Calculations on Gd3Ga5O12 (space group Ia-3d) with r²SCAN shifted to the HSE06 gap yield an onset of direct absorption at 10 per μm of 6.14 eV, a direct absorption at 589 nm of 0.00 per μm and an efficiency of an ideal solar cell 0.5 μm thick by direct absorption of 0.0 %. Calculations on NbFeAs (space group F-43m) with r²SCAN shifted to the HSE06 gap yield a direct absorption at 589 nm of 0.00 per μm and an efficiency of an ideal solar cell 0.5 μm thick by direct absorption of 8.2 %. With DFT (r2SCAN), we obtain for Ca3IrC4 (space group C2/m) (remark: metallic, and in good metals electrons carry most of the heat) a bulk over shear modulus of 2.35, a longitudinal sound speed of 5.01 km/s, a transverse sound speed of 2.61 km/s, a mean sound speed of 2.92 km/s, a Debye temperature of 344 K and a minimum lattice thermal conductivity of 0.89 W/(m K). Calculations on Sc6Au5In (space group Immm) with DFT (r2SCAN) yield an elastic constant (C11) of 171 GPa, an elastic constant (C12) of 91.9 GPa, an elastic constant (C13) of 64.3 GPa, an elastic constant (C22) of 138 GPa, an elastic constant (C23) of 89.9 GPa and an elastic constant (C33) of 167 GPa.